Simulation summary

With r2SCAN+rVV10, we obtain for the reaction NiCp2 → C10H9Ni* + H* (by C-H scission; NiCp2 = bis(cyclopentadienyl)nickel) at a full inhibitor layer of aniline (bound by aniline → C6H6N* + ½ H2; 1.9 per nm²) on Ru(0001) (clean surface) (A = 1.57 nm² per cell) a reacting C-H distance at the transition state of 1.45 Å, a reacting H-Ru distance at the transition state of 1.66 Å and a reacting C-Ru distance at the transition state of 2.08 Å.

Calculations on the reaction MoO2Cl2 → MoO2Cl* + Cl* at a full inhibitor layer of aniline (bound by aniline → C6H6N* + H*; 1.7 per nm²), less one molecule per cell, on adsorbate-free amorphous HfO<sub>2</sub> (A = 1.19 nm² per cell) with r2SCAN+rVV10 (remark: not checked against measurements; one patch of a glass that a learned potential made; the reference layer relaxed to a lower form) yield a reaction energy (from the separated reactants to the adsorbed products) of -2.93 eV.

Calculations on tricarbonyl(trimethylenemethane)ruthenium adsorbed on a full inhibitor layer of CF3C2H4SH (bound by CF3C2H4SH → C3H4SF3* + ½ H2; 5.6 per nm²) on bare TiN(100) (1.78 nm² cell) with rev-vdW-DF2//r2SCAN+rVV10 (remark: not checked against measurements) yield a molecular adsorption energy (negative if bound) of -0.22 eV.

Calculations on the reaction Ru(acac)3 → Ru(acac)2* + acac* (Ru(acac)3 = tris(acetylacetonato)ruthenium) on W(110) (clean surface) (A = 1.48 nm² per cell) with optB88-vdW//r2SCAN+rVV10 (remark: not checked against measurements; a structure isn't fully relaxed) yield a reaction energy (from the separated reactants to the adsorbed products) of -6.41 eV.

With transition-state theory on r2SCAN+rVV10, we obtain for the reaction [C3H2N2]H* + HfCl4 → [C3H2N2]HfCl3* + HCl at a full inhibitor layer of imidazole (bound by imidazole → C3H3N2* + ½ H2; 6.1 per nm²), less one molecule per cell, on Cu(111) (clean surface) (1.48 nm² supercell, gas pressure 10 Pa) (remark: not checked against measurements; with estimated vibrations) a log10 of the net rate per site in s⁻¹, ignoring competing reactions (150 °C) of -9.7, a log10 of the net rate per site in s⁻¹, ignoring competing reactions (250 °C) of -7.8 and a log10 of the net rate per site in s⁻¹, ignoring competing reactions (350 °C) of -6.5.

Calculations on the reaction F* + MoOCl4 → Cl* + MoOFCl3 on non-crystalline SiO<sub>2</sub> with an areal fluorine density of 4.1 atoms nm⁻² (1.45 nm² supercell, gas pressure 10 Pa) with transition-state theory on ωB97M-V//r2SCAN+rVV10 (remark: r2SCAN+rVV10 missed its lab check on sticking probabilities; a higher saddle may lie on the way; one patch of a glass that a learned potential made; the slab has a lower form) yield a log10 of the net rate per site in s⁻¹, ignoring competing reactions (150 °C) of -8.5, a log10 of the net rate per site in s⁻¹, ignoring competing reactions (250 °C) of -7.1, a log10 of the net rate per site in s⁻¹, ignoring competing reactions (350 °C) of -6.1 and a log10 of the net rate per site in s⁻¹, ignoring competing reactions (450 °C) of -5.4.